First-principles data

We ran r2SCAN shifted to the HSE06 gap on RbBaCrH6 (space group F-43m) and found that its long-wavelength refractive index is 1.78, its optical dielectric constant is 3.16, its refractive index at a wavelength of 589 nm is 1.82, its Abbe number (νd) is 29, its direct-transition absorption onset at α = 1 × 10⁴ cm⁻¹ is 4.99 eV and its computed blueshift of the absorption onset from the bandgap is 0.24 eV.
We ran r2SCAN+U shifted to the HSE06 gap on Fe₁₀OF₁₉ (space group P1) and found that its long-wavelength refractive index is 1.61, its optical dielectric constant is 2.59, its refractive index at a wavelength of 589 nm is 1.64, its long-wavelength Δn is 0.074, its birefringence Δn at 589 nm is 0.118 and its direct-transition absorption onset at α = 1 × 10⁴ cm⁻¹ is 2.96 eV.
When Rb₃PO₃S (space group R3c) is calculated with r2SCAN shifted to the HSE06 gap, the long-wavelength refractive index is 1.65, the optical dielectric constant is 2.72, the refractive index at a wavelength of 589 nm is 1.67, the long-wavelength Δn is 0.055, the birefringence Δn at 589 nm is 0.061 and the Abbe number (νd) is 39.
We ran r2SCAN+rVV10 shifted to the HSE06 gap on LiBeInBr₄ (space group P2₁/m) and found that its long-wavelength refractive index is 1.99, its optical dielectric constant is 3.96, its refractive index at a wavelength of 589 nm is 2.06, its long-wavelength Δn is 0.061, its birefringence Δn at 589 nm is 0.072 and its Abbe number (νd) is 20.
When C₁₄H₁₅FN₄O₄ (space group P1̄) is calculated with r2SCAN+rVV10 shifted to the HSE06 gap, the long-wavelength refractive index is 1.73, the optical dielectric constant is 2.98, the refractive index at a wavelength of 589 nm is 1.76, the long-wavelength Δn is 0.359, the birefringence Δn at 589 nm is 0.403 and the Abbe number (νd) is 26.
When Mg₃CrBr₈ (space group C2/m) is calculated with r2SCAN+U+rVV10 shifted to the HSE06 gap, the long-wavelength refractive index is 1.83, the optical dielectric constant is 3.34, the refractive index at a wavelength of 589 nm is 1.86, the long-wavelength Δn is 0.047, the birefringence Δn at 589 nm is 0.060 and the direct-transition absorption onset at α = 1 × 10⁴ cm⁻¹ is 2.64 eV.
When C₂₂H₂₆CdCl₂N₆O₁₂ (space group P1̄) is calculated with r2SCAN+rVV10 shifted to the HSE06 gap, the long-wavelength refractive index is 1.83, the optical dielectric constant is 3.36, the refractive index at a wavelength of 589 nm is 1.93, the long-wavelength Δn is 0.556, the birefringence Δn at 589 nm is 0.737 and the direct-transition absorption onset at α = 1 × 10⁴ cm⁻¹ is 3.41 eV.
When KInCr₂O₈ (space group R3̄) is calculated with r2SCAN shifted to the HSE06 gap, the long-wavelength refractive index is 2.04, the optical dielectric constant is 4.14, the refractive index at a wavelength of 589 nm is 2.12, the long-wavelength Δn is 0.046, the birefringence Δn at 589 nm is 0.053 and the Abbe number (νd) is 17.